## SiOSe in P21/c
HSE06 results
calculated lowest direct bandgap: 4.61 eV

## zircon-type scandium phosphate in I41/amd
HSE06 results
calculated lowest direct bandgap: 7.05 eV

## Ba4Sb5I2 in I4/mmm
optB86b-vdW results
magnetic moment per atom: 0.0 Bohr magnetons per atom

## LiNbB4 in P6/mmm
phonons alone in r²SCAN, at 300 K results
r2SCAN electron mean free path at 300 K: 34.7 nm

## hexagonal silver niobium sulfide (AgNbS2) in P63mc
HSE06 results
calculated lowest direct bandgap: 1.20 eV

## triclinic HBTeO4 in P1
r²SCAN+rVV10 results
magnetic moment per atom: 0.0 Bohr magnetons per atom

## monoclinic Sr2NbO3N in Cc
the Bethe-Salpeter equation (on r²SCAN's bands) results
S_1 exciton binding energy (BSE): 0.568 eV
first bright exciton energy above S_1: 0.000 meV
energy difference ΔE between the first non-dark singlet state and the lowest singlet state: 0.000 meV
total oscillator strength per unit volume of the lowest-energy bright exciton: 0.11 per nm³
polarization-maximized oscillator strength of the lowest bright excitonic transition: 0.3 per nm³
energy of the lowest singlet exciton relative to the lowest triplet: 111.5 meV

## LiAuAl2Te4 in I-4
DD-r²SCANH with spin-orbit coupling results
calculated energy gap: 2.2 eV

## Li2RhCu in P-6m2
r2SCAN results
remark: the magnetic order is undecided
magnetic moment per atom: 0.0 Bohr magnetons per atom

## tetragonal sodium calcium arsenide (NaCaAs) in P4/nmm
r²SCAN+rVV10 results
calculated energy gap: 1.6 eV

## orthorhombic Y-Ni-Rh-Pt compound YNi2RhPt2 in Cmmm, compare: mixture
PBEsol results
V_0 (PBEsol): 15.63 Å³/atom
E_form at the PBEsol level: -0.528 eV atom⁻¹
largest atomic magnetic moment calculated with the PBEsol functional: 0.00 μB

## rhombohedral thorium niobium nitride (ThNbN3) in R3m
r2SCAN results
atomic volume: 14 Å³/atom

## tetragonal calcium palladium hydride (Ca3Pd3H2) in P4/mmm
r2SCAN results
atomic volume: 17 Å³/atom

## trigonal calcium zinc phosphide (CaZn2P2) in P-3m1, temperature: 600, doping: 21
a constant relaxation time in r²SCAN with spin-orbit coupling results
Seebeck coefficient at 600 K and an electron concentration of 10²¹ cm⁻³ in the constant relaxation time approximation: -82 μV/K
CRTA Seebeck coefficient α at a p-type doping level of 10²¹ cm⁻³ and 600 K: 62 μV/K

## BaPb3S4 in R-3m
r2SCAN results
magnetic moment per atom: 0.0 Bohr magnetons per atom

## triclinic KNaAl2Si2O8 in P1
a learned potential, harmonic, on a structure that the potential relaxed and DFT didn't results
minimum optical mode frequency at Γ from a machine-learning force field (MLFF, imaginary modes negative): 55 1/cm
maximum phonon frequency at Γ from a machine-learned interatomic potential (no NAC): 1101 1/cm
minimum phonon frequency over cell-doubling q-points with a machine-learned interatomic potential (negative values denote imaginary frequencies): -8 1/cm
MLIP maximum phonon frequency: 1129 1/cm